Computed values

Crystal	Space group	Case	Theory	Remark	Result
WCr10	C2/m	-	r²SCAN	-	volume 11.8 Å³/atom
BiSbP2Te6	Cm	-	r2SCAN+D3(BJ)	-	volume 30.9 Å³/atom
NiSe2	Pbca	-	HSE	-	density of states within about 0.4 eV of the Fermi level 0.507 states/eV per atom
Ti2Co3Cu2	R3m	-	SevenNet-l3i5 (machine-learned potential)	-	bulk modulus 171 GPa
MnIr3Al2	P-3m1	spins parallel	r²SCAN	-	largest spin moment on one atom 3.804 μB
CaLa2RhO6	R-3	-	HSE12	-	largest spin moment on one atom 0.775 μB
W3VS6Se2	P3m1	-	r²SCAN	doubtful: it includes the strain energy of another functional's geometry	energy of formation -0.87 eV/atom
La2Y2O4I3Br	I4mm	-	OFR2	doubtful	hole mass (harmonic mean over directions) 0.733 m_e
Zr2S3	C2/m	-0.75% uniaxial strain along [100]	GGA-PBEsol	-	volume 19.6 Å³/atom
Ca2Co3Ag	R-3m	-	vdW-DF-C09	-	net moment 0.57 μB/atom
NaFeAlH6	P312	-0.75% biaxial strain in the (0001) plane	HSE	-	computed smallest direct gap 3.556 eV; energy relative to the unstrained cell 0.605 meV/atom; mean in-plane stress, positive in tension -1.314 GPa
Rh4Cu2In2BC	I4/mmm	-	HSE	-	density of states within about 0.2 eV of the Fermi level 0.210 states/eV per atom
zeta′-Au5Sn	-	+1.5% biaxial strain in the (0001) plane	GGA-PBEsol	-	mean in-plane stress, positive in tension 2.359 GPa
BeZrIrAl	F-43m	-	MACE-MPA-0 (machine-learned potential)	-	bulk modulus 180 GPa
BeCd3Se2Te2	Pmm2	-	AM05	-	computed smallest direct gap 0.717 eV
V6GaN	R-3	-	SCAN+rVV10	doubtful: it includes the strain energy of another functional's geometry	energy of formation -0.47 eV/atom